Calculated properties

| crystal | case | method | result |
|---|---|---|---|
| second intermediate in the aqueous cleavage of the Si-O bond of Si(OH)2F-OSiH3 (a cluster model of SiO2) by acid hydrolysis with H3O⁺ | 6 further explicit waters, etchant at 1 mol/L, associative path; at this point: adduct | ωB97M-V/SMD//B3LYP-D4 | Si–O(leaving group) Wiberg bond index 0.51; IAO net charge q(Si) of the central atom 1.91 e; IAO-derived partial atomic charge on the O being displaced -1.00 e |
| transition state 1 in the aqueous-phase Si–O scission of the SiO$_2$ model cluster Si(OSiH$_3$)$_2$(OH)-OSiH$_3$ by NH$_3$ | 3 further explicit waters, etchant at 1 mol/L, associative path; at this point: Si-N forms | ωB97M-V/SMD//B3LYP-D4 | Si–O(leaving group) Wiberg bond index 0.70; IAO net charge q(Si) of the central atom 1.89 e; IAO-derived partial atomic charge on the O being displaced -1.01 e; Si-N WBO (bond being formed) 0.18 |
| first intermediate in the aqueous cleavage of the Si-O bond of SiF3-OSiH3 (a cluster model of SiO2) by water (helped by H2PO4⁻) | 3 further explicit waters, etchant at 1 mol/L, associative path; at this point: adduct | ωB97M-V/SMD//B3LYP-D4 | Si–O(leaving group) Wiberg bond index 0.70; IAO net charge q(Si) of the central atom 2.02 e; IAO-derived partial atomic charge on the O being displaced -1.02 e |
| the first intermediate in the aqueous cleavage of the Si-O bond of Si(NH2)3-OSiH3 (a cluster model of silicon oxynitride) by HF2⁻ | 3 further explicit waters, etchant at 1 mol/L, associative path; at this point: adduct | ωB97M-V/SMD//B3LYP-D4 | Si–O(leaving group) Wiberg bond index 0.62; IAO net charge q(Si) of the central atom 1.80 e; IAO-derived partial atomic charge on the O being displaced -1.02 e; WBI of the newly formed Si–F bond 0.47 |
| second transition state of attack by aqueous H$_3$PO$_4$ with H$_3$O⁺ on the SiO$_2$ model cluster SiF$_3$-OSiH$_3$ (Si–O cleavage pathway) | 3 further explicit waters, etchant at 1 mol/L, its parts already together, associative path; at this point: H transfer | ωB97M-V/SMD//B3LYP-D4 | Si–O(leaving group) Wiberg bond index 0.49; IAO net charge q(Si) of the central atom 2.04 e; IAO-derived partial atomic charge on the O being displaced -0.91 e |
| intermediate in the aqueous cleavage of the Si-O bond of Si(OH)2-O in the ring Si(OH)2O(Si(OH)2O) (a cluster model of strained SiO2) by HF | 3 further explicit waters, etchant at 1 mol/L, associative path; at this point: adduct | ωB97M-V/SMD//B3LYP-D4 | Si–O(leaving group) Wiberg bond index 0.43; IAO net charge q(Si) of the central atom 1.93 e; IAO-derived partial atomic charge on the O being displaced -1.01 e; WBI of the newly formed Si–F bond 0.53 |
| intermediate in the aqueous cleavage of the Si-O bond of Si(CH3)(OH)2-OSiH3 (a cluster model of a low-k organosilicate) by H2PO4⁻ | 3 further explicit waters, etchant at 1 mol/L, associative path; at this point: adduct | ωB97M-V/SMD//B3LYP-D4 | Si–O(leaving group) Wiberg bond index 0.51; IAO net charge q(Si) of the central atom 1.76 e; IAO-derived partial atomic charge on the O being displaced -1.02 e |
| the first transition state in the aqueous cleavage of the Si-O bond of Si(OH)2F-OH by HF | 3 further explicit waters, etchant at 1 mol/L, associative path; at this point: Si-F forms and 2 H transfers | ωB97M-V/SMD//B3LYP-D4 | Si–O(leaving group) Wiberg bond index 0.71; IAO net charge q(Si) of the central atom 1.98 e; IAO-derived partial atomic charge on the O being displaced -0.89 e; Si-F WBO (bond being formed) 0.18 |
| the first intermediate in the aqueous cleavage of the Si-O bond of SiF3-OAs(OH)2 (a cluster model of arsenic-doped oxide) by H3PO4 | 3 further explicit waters, etchant at 1 mol/L, associative path; at this point: adduct | ωB97M-V/SMD//B3LYP-D4 | Si–O(leaving group) Wiberg bond index 0.71; IAO net charge q(Si) of the central atom 2.00 e; IAO-derived partial atomic charge on the O being displaced -0.96 e |
| intermediate in the aqueous cleavage of the Si-O bond of Si(CH3)3-OSiH3 (a cluster model of a low-k organosilicate) by H2O2 (keeping its O-O bond) | 3 further explicit waters, etchant at 1 mol/L, associative path; at this point: adduct | ωB97M-V/SMD//B3LYP-D4 | Si–O(leaving group) Wiberg bond index 0.44; IAO net charge q(Si) of the central atom 1.49 e; IAO-derived partial atomic charge on the O being displaced -1.01 e |
| first transition state in the aqueous cleavage of the Si-O bond of Si(OH)3-OGe(OH)3 (a cluster model of SiGe's oxide) by water | 3 further explicit waters, in pure water, associative path; at this point: Si-O forms | ωB97M-V/SMD//B3LYP-D4 | Si–O(leaving group) Wiberg bond index 0.71; IAO net charge q(Si) of the central atom 1.90 e; IAO-derived partial atomic charge on the O being displaced -0.98 e; Si-O WBO (bond being formed) 0.22 |
| first transition state in the aqueous cleavage of the Si-O bond of Si(CH3)(OCH3)(CH2OC(O)(C(CH3)(=CH2)))-OCH3 by OH⁻ | 3 further explicit waters, etchant at 1 mol/L, associative path; at this point: Si-O forms | ωB97M-V/SMD//B3LYP-D4 | Si–O(leaving group) Wiberg bond index 0.67; IAO net charge q(Si) of the central atom 1.63 e; IAO-derived partial atomic charge on the O being displaced -0.77 e; Si-O WBO (bond being formed) 0.15 |
| third intermediate in the aqueous cleavage of the Si-O bond of Si(OH)3-OSn(OH)3 (a cluster model of a silicate of Sn) by water (helped by H3PO4) | 3 further explicit waters, etchant at 1 mol/L, associative path; at this point: adduct | ωB97M-V/SMD//B3LYP-D4 | Si–O(leaving group) Wiberg bond index 0.44; IAO net charge q(Si) of the central atom 1.89 e; IAO-derived partial atomic charge on the O being displaced -0.84 e |
| the third transition state in the aqueous cleavage of the Si-O bond of Si(OSiH3)2(NH2)-OSiH3 (a cluster model of silicon oxynitride) by water (helped by H3PO4) | 3 further explicit waters, etchant at 1 mol/L, associative path; at this point: Si-O breaks and H transfer | ωB97M-V/SMD//B3LYP-D4 | Si–O(leaving group) Wiberg bond index 0.19; IAO net charge q(Si) of the central atom 1.90 e; IAO-derived partial atomic charge on the O being displaced -0.88 e |
| intermediate in the aqueous cleavage of the Si-O bond of Si(OSiH3)2(CH3)-OSiH3 (a cluster model of a low-k organosilicate) by H2SO4 | 3 further explicit waters, etchant at 1 mol/L, its parts already together, associative path; at this point: adduct | ωB97M-V/SMD//B3LYP-D4 | Si–O(leaving group) Wiberg bond index 0.36; IAO net charge q(Si) of the central atom 1.77 e; IAO-derived partial atomic charge on the O being displaced -0.84 e |
| intermediate in the aqueous cleavage of the Si-O bond of Si(CH3)2(OH)-OSiH3 (a cluster model of a low-k organosilicate) by F⁻ | 3 further explicit waters, etchant at 1 mol/L, associative path; at this point: adduct | ωB97M-V/SMD//B3LYP-D4 | Si–O(leaving group) Wiberg bond index 0.47; IAO net charge q(Si) of the central atom 1.69 e; IAO-derived partial atomic charge on the O being displaced -1.03 e; WBI of the newly formed Si–F bond 0.41 |